Calculated properties

Task: estimate the r2SCAN result for tetragonal NaGe<sub>5</sub> in P-42<sub>1</sub>m, tetragonal.
Answer: density 5.177 g/cm³, mean distance to the nearest neighbour 2.541 Å, lattice constant a 5.618 Å, lattice constant c 7.848 Å and mean distance from the Ge site to its first shell of neighbours 2.698 Å